First-principles data

Al2BaGe2 (space group I4/mmm), (001) surface plane, top layer half a plane of Ba, then Ge by r²SCAN => outer atoms move out from slab middle (Ba) -0.55 Å
Bi2FeO8Sb (space group Cmmm) by r²SCAN => volume 13 Å³ per atom
Ba2CrO4 (space group P2_1/c), (010) surface plane, top layer half a plane of Ba2O2, then Ba, pattern: 1 of 2 that end so by r2SCAN+U => outer atoms move out from slab middle (Ba) -0.19 Å, outer atoms move out from slab middle (O) -0.12 Å
Ta4N5 (space group I4/m) by r²SCAN => volume 11 Å³ per atom
Cu2GeSe4Sr (space group Ama2), germanium-site antimony, in the growth limit that most favours this defect by r2SCAN with HSE06 band edges => formation energy with Fermi level in mid gap 1.22 eV
Ho2Al (space group Pnma), (101) surface, ending in Al over Ho and 2 Ho by r²SCAN => work function 3.5 eV
RhSF (space group P3m1), interstitial S, in the growth that favours it most by r2SCAN+rVV10 with HSE06 band edges (remark: further charges may be stable) => formation energy with Fermi level in mid gap 2.55 eV
As4Ca3Ge2 (space group P2_1/c), (10-1) surface plane, top layer Ge, then Ge and CaAs2, from the bulk band edges by r²SCAN => ionization potential 4.2 eV
perovskite O3SrV, (211) surface plane, top layer half a plane of O, then SrVO by r²SCAN => outer atoms move out from slab middle (O) 0.40 Å
C12H8CdN8S2 (space group P-1), N and S on each other's sites, charge: 0 by r2SCAN+rVV10 (remark: ends as another defect, in which an exchanged atom lies far from the site that it was given) => energy to exchange two nearby atoms 0.48 eV
CaGa2Se4 (space group Fddd), gallium antisite on the selenium site, Wyckoff position 32h (0.0, 0.09, 0.25) by r2SCAN with HSE06 band edges (remark: further charges may be stable) => emission width at 300 K (hole capture at charge -1) 0.36 eV
Ba2Ge2IrRu (space group P-4m2) by r2SCAN+rVV10 => nearest neighbours (Ir–Ge) 2.48 Å, nearest neighbours (Ru–Ge) 2.48 Å, nearest neighbours (Ba–Ge) 3.33 Å
CdCuGaS3 (space group Cm), cadmium antisite on the copper site, in the growth limit that most favours this defect by r2SCAN with HSE06 band edges => formation energy with Fermi level in mid gap 0.15 eV
Cu2GdSn2 (space group P4/nmm), (102) surface plane, top layer Cu, then Gd by r²SCAN => outer atoms move out from slab middle (Cu) -0.84 Å
BaSn5 (space group P6/mmm), (10-10) surface, ending in BaSn over 2 Sn by r²SCAN => work function 2.8 eV
bixbyite In2O3 (space group Ia-3), indium-site tungsten next to indium-site gallium by HSE => binding energy (positive if they attract) (Ga_In(0) + W_In(+3) → Ga_In–W_In(+3)) 0.21 eV
sapphire (Al2O3), aluminum-site zirconium next to aluminum-site germanium by r²SCAN => metastable transition level above valence band (+2/+1) 4.38 eV, metastable transition level above valence band (+1/0) 3.34 eV
IrO4Ru (space group I4_1md), neutral oxygen vacancy, 8b lattice site, (x, y, z) = (0, 0.19, 0.75), O-rich chemical potential limit by r²SCAN => defect formation energy 3.9 eV
MoTe2 (space group P-6m2), hole trapped by its own lattice distortion by r2SCAN+rVV10 (remark: no self-trapped carrier was found) => trapping energy 0.00 eV
CuMg2V2O8 (space group P21/c), (101) surface, ending in O (out of CuO2) over MgO, half a plane of O, V, O, CuO (out of CuO2), O, V, MgO and 2 O, from the bulk band edges by HSE => electron affinity 5.5 eV
zinc-blende GaAs (space group F-43m), B on Ga's site next to O on As's site by HSE (remark: B_Ga–O_As(-3) has rearranged away from the named sites; the host may rearrange around O_As(-1)) => binding energy (positive if they attract) (B_Ga(0) + O_As(-1) + 2 e⁻ → B_Ga–O_As(-3)) 1.08 eV
Ta2O3(TeO3)2 (space group P21/c), Sb on Te's site, site 4e at 0.13 0.64 0.82, in the growth that favours it most by r2SCAN with HSE06 band edges => formation energy with Fermi level in mid gap 0.77 eV
AlCuHg2Te4 (space group Pmn2_1), aluminum-site magnesium by HSE => transition level above valence band (0/-1) 0.03 eV, transition level below conduction band (0/-1) 0.98 eV
Al4BaS7 (space group Pmn2_1), (010) surface plane, top layer BaS3, then 2 Al by r²SCAN => filled surface states above valence top 1.06 eV, tensile surface stress averaged over directions 0.0 N/m